compound, symmetry, system, theory, remark, result
the reaction Ni(tmeda)Cl2* → NiCl2* + tmeda* on Al/Ni-terminated NiAl(110) precovered with 11.0 H per nm², -, "1.64 nm² cell, tmeda: tetramethylethylenediamine", harmonic transition-state theory on rev-vdW-DF2, "this method missed its lab check on clean surfaces' barriers; only an estimate, as no saddle converged; may be too fast, as any rise to the separated fragments isn't counted", log10 of the forward rate constant in s⁻¹ at 200 °C 6.0; log10 of the forward rate constant in s⁻¹ at 300 °C 7.2; log10 of the forward rate constant in s⁻¹ at 400 °C 8.1
a free-standing (001) film of 6 cation layers cut from polar orthorhombic (Pca21) Hf0.5Zr0.5O2, -, "polar axis c, Hf and Zr in alternate planes, 1×2 cell, with 2 × (OH⁻ added on the positive face and H⁺ added on the negative face), doped with 1 Zn for Hf and 1 O vacancy per 53 Å² cell, dopants in the outermost cation layer at the polarization's negative face", r²SCAN+rVV10, not checked against measurements; includes a lasting rearrangement of the host, mean doping-induced bond-vector change in cation layer 1 from the positive polar face 0.00 Å; mean doping-induced bond-vector change in cation layer 2 from the positive polar face 0.01 Å; mean doping-induced bond-vector change in cation layer 3 from the positive polar face 0.02 Å; mean doping-induced bond-vector change in cation layer 4 from the positive polar face 0.05 Å; mean doping-induced bond-vector change in cation layer 5 from the positive polar face 0.17 Å; mean doping-induced bond-vector change in cation layer 6 from the positive polar face 0.57 Å
O vacancy with added 2 F near the interface of HfO2/SiO2 on Si(001) (model 2), -, "0.0 Å below the upper SiO2/Si(001) interface (interface 1), in the Si", r2SCAN, one site in one model; not checked against measurements, "passivation reaction energy referenced to molecular F2 (EF at Si mid-gap, negative = exothermic) -8.21 eV; passivation reaction energy (negative if exothermic) from 2 HF, releasing H2 (Fermi level at mid-gap of Si) -2.58 eV"
indium aluminum phosphide InAlP2, P-4m2, Ca replacing In (Ca(In)), HSE06, not checked against measurements, (0/−) acceptor level above the valence band 0.23 eV; (0/−) acceptor level below the conduction band 2.03 eV
a 3-atom Re cluster on monolayer 1T-PtSe2, -, "lowest form found, unreacted with the surface", r²SCAN+rVV10, this method missed its lab check; rests on an intact structure that is metastable against reacting with the surface, "Eb/n relative to isolated adatoms (positive = attractive) 1.74 eV; single-atom removal energy, referenced to an isolated adatom on the surface 3.17 eV; energy per atom relative to the bulk metal 4.02 eV; cohesive energy per atom of the adsorbed cluster, including its bonding to the surface, vs. free atoms (positive = bound) 3.94 eV"
β-Si3N4(0001) terminated with 6.0 NH2 and 6.0 NH groups per nm², -, "reaction N-H* + Si(NCO)4 → N-Si(NCO)3* + HNCO (first ligand exchange), 1.50 nm² supercell", transition-state theory on HSE06-D3(BJ)//r²SCAN+rVV10, r2SCAN+rVV10 missed its lab check on barriers, common logarithm of the rate coefficient in s⁻¹ for reaction from the adsorbed state at T = 300 °C 10.2; common logarithm of the rate coefficient in s⁻¹ for reaction from the adsorbed state at T = 400 °C 10.6
Ga substituting for Hf near the a-HfO2/a-In3GaZn2O8 interface, -, "8-coordinated site (all O) in amorphous HfO2, 1.9 Å away from interface 1", HSE06, one site in one model, "spin-only total magnetic moment of the supercell, charge state +1 0.00 Bohr magnetons; shortest bond length of the Ga atom, to O, charge state +1 1.835 Å; partial charge of the gallium atom from intrinsic atomic orbitals, charge state +1 1.00 e"
diffusion of the B interstitial or interstitialcy along the Σ5 (310)[001] symmetric tilt grain boundary in diamond-cubic Si, -, defect charge 0, DD-PBE0, "not checked against measurements; a filled level lies in the conduction band, so the defect's own charge may not be the cell's; its electronic state is unsure", "lowest activation energy for migration along the boundary minus that in the bulk 0.41 eV; migration barrier in the easiest direction minus the bulk's, plus the segregation energy -0.55 eV"
a-In-Ga-O (cation ratio In:Ga = 3:1), -, "In atom (bonded to 5 O; 3.40 Å from the defect) at an O vacancy holding two H (charge +2; as one H on metal and a hydroxyl; the missing O was bonded to 3 In and 1 Ga; nearest metals In at 2.1 Å, Ga at 2.2 Å, In at 2.2 Å, In at 2.5 Å and In at 3.4 Å)", r2SCAN, "not checked against measurements; a learned potential made the glass; without the cell's charged background, about 0.2 eV higher per unit of positive charge; with the core hole its sign may differ", initial-state In 1s core-level binding energy shift relative to the In average in the defect-free film 0.09 eV; initial-state In 1s core-level binding energy shift relative to the same atom in the defect-free structure 0.11 eV
"hydroxylated monoclinic ZrO2(-111), with 4.5 bridging OH per nm²", -, "reaction O-H* + (O)2Zr(NEtMe)2* → (O)3Zr(NEtMe)* + HNEtMe (later ligand exchange; following O-H* + Zr(NEtMe)4 → O-Zr(NEtMe)3* + HNEtMe and then O-H* + O-Zr(NEtMe)3* → (O)2Zr(NEtMe)2* + HNEtMe; the grafted Zr is bonded to four O of the surface), 1.33 nm² supercell", transition-state theory on RPBE//r²SCAN+rVV10, r2SCAN+rVV10 missed its lab check on barriers; may be largely strain; the products lie above the transition state, decimal log of the rate constant in s⁻¹ for passing the barrier from an intermediate at 100 °C 3.7; decimal log of the rate constant in s⁻¹ for passing the barrier from an intermediate at 200 °C 5.5; decimal log of the rate constant in s⁻¹ for passing the barrier from an intermediate at 300 °C 6.8; decimal log of the rate constant in s⁻¹ for passing the barrier from an intermediate at 400 °C 7.6
bare anatase TiO2(101), -, "O atom (bonded to H and O; donating an H bond to O) of intact adsorbed H2O2, coverage 0.86 per nm²", r²SCAN+rVV10, -, O–H bond length 0.99 Å; O-O bond distance 1.44 Å; H···A contact length of the donated hydrogen bond (A = O) 1.79 Å; z coordinate relative to the highest non-hydrogen atom of the slab without adsorbate 1.9 Å
amorphous In-Ga-Zn oxide (In:Ga:Zn = 2:1:2), -, "O atom (bonded to 1 In, 1 Ga and 2 Zn; to 1 In and 2 Zn without the defect; 3.92 Å from the defect) at an O vacancy holding one H (charge -1; as H on metal; the missing O was bonded to 1 Ga and 3 Zn; nearest metals Zn at 1.7 Å, Ga at 2.1 Å, Zn at 2.5 Å, Zn at 2.8 Å and In at 2.8 Å)", r2SCAN, "not checked against measurements; a learned potential made the glass; it may ionize in a larger cell; metals trap two of the electrons, and in HSE06 such forms are almost never as stable as charge +1; without the cell's charged background, about 0.2 eV higher per unit of positive charge; with the core hole its sign may differ", initial-state O 1s core-level binding energy shift relative to the O average in the defect-free film -0.48 eV; initial-state O 1s core-level binding energy shift relative to the same atom in the defect-free structure 0.01 eV